DFT results

Calculations on the gas-phase ion-pair formation e⁻ + Hf(NCO)4 → Hf(NCO)3⁺ + NCO⁻ + e⁻ with B2GP-PLYP-D3(BJ)//ωB97X-D3(BJ) (remark: not checked against measurements) yield a thermochemical threshold at 0 K of 9.30 eV.
With r2SCAN-D4//ωB97X-D3(BJ), we obtain for dissociative electron ionisation of an isolated NbOCl<sub>2</sub> molecule giving neutral NbOCl, Cl⁺ and 2 outgoing electrons (remark: not checked against measurements) a thermochemical threshold at 0 K of 17.93 eV.
With ωB97M-V//ωB97X-D3(BJ), we obtain for the gas-phase dissociative electron attachment e⁻ + Ta(O)Me2 → Ta(O)Me + CH3⁻ (remark: not checked against measurements; spin-contaminated) a thermochemical threshold at 0 K of 3.32 eV.
Calculations on dissociative electron attachment to gas-phase Ni(NH<sub>2</sub>)<sub>2</sub> producing Ni(NH<sub>2</sub>)⁻ and NH<sub>2</sub> with ωB97M-V//ωB97X-D3(BJ) (remark: not checked against measurements; a ground state's spin is unsure) yield a thermochemical threshold at 0 K of 2.60 eV.
Calculations on the gas-phase dissociative ionization e⁻ + GeMe2(OMe) → GeMe(OMe) + CH3⁺ + 2 e⁻ with PBE0-D3(BJ)//ωB97X-D3(BJ) (remark: not checked against measurements) yield a thermochemical threshold at 0 K of 11.59 eV.
Calculations on the gas-phase dissociative electron attachment e⁻ + Hf(OiPr)2 → Hf(OiPr) + OiPr⁻ with PBE0-D3(BJ)//ωB97X-D3(BJ) (remark: not checked against measurements) yield a thermochemical threshold at 0 K of 3.44 eV.
Calculations on the gas-phase dissociative ionization e⁻ + GaMe3(NMe3) → GaMe2(NMe3) + CH3⁺ + 2 e⁻ with B2GP-PLYP-D3(BJ)//ωB97X-D3(BJ) (remark: not checked against measurements) yield a thermochemical threshold at 0 K of 13.09 eV.
Calculations on the gas-phase dissociative ionization e⁻ + MoO2Cl(OtBu) → MoOCl(OtBu)⁺ + O + 2 e⁻ with B2GP-PLYP-D3(BJ)//ωB97X-D3(BJ) (remark: not checked against measurements) yield a thermochemical threshold at 0 K of 14.29 eV.